1. C in Fd-3m, Ge on C's site next to Mg on C's site, charge +1, spin 1/2, about Cs symmetry, nucleus: C with 4 C at 1.49 to 1.54 Å, 2.42 Å from the atom with the most spin: PBEsol on HSE06 geometries isotropic ¹³C hyperfine coupling constant 3.76 MHz, anisotropic ¹³C HFC A_aniso (A∥ = A_iso + 2A_aniso) 2.03 MHz, net unpaired spin inside the atomic Voronoi polyhedron 0.013 electrons
2. aluminium nitride, complex of Be incorporated on the Al sublattice and H at an interstitial site, net spin 1 μB at charge -1 and 0 μB at charge -2: DD-r²SCAN (remark: one charge is never the lowest (negative U); the pair isn't bound at some charges; such values missed their lab check) free-to-bound emission linewidth at 0 K (electron capture in charge state -1) 0.88 eV, luminescence band width at 0 K for capture of a hole by the defect with charge -2 0.66 eV
3. gas-phase formation of BCl2OCH2CH3 and HCl from BCl3 and CH3CH2OH by protonolysis: ωB97X-D3(BJ) Δ‡S at 298 K and 1 bar (singlet PES, referenced to separated reactants) -159.6 J/(mol K), ZPE contribution to ΔH‡ relative to the separated reactants on the singlet surface -6.2 kJ mol⁻¹
4. ferroelectric orthorhombic hafnium(IV) oxide, complex of C incorporated on the O sublattice and Ti incorporated on the Hf sublattice, charge +1, spin 1/2, on the O site with 3 Hf at a mean 2.10 Å, about C1 symmetry, nucleus: O with 2 Hf at 2.03 to 2.08 Å and 1 Ti at 2.17 Å, 2.78 Å from the atom with the most spin: HSE (remark: this charge is never the stable one; the electron may be partly the host's own) ¹⁷O HFC principal value Aii (lowest in magnitude) -4.01 MHz, oxygen-17 hyperfine interaction tensor eigenvalue with the middle absolute value -4.11 MHz, oxygen-17 hyperfine interaction tensor eigenvalue farthest from zero -14.2 MHz, core-polarization contribution to the ¹⁷O isotropic hyperfine coupling constant 2.33 MHz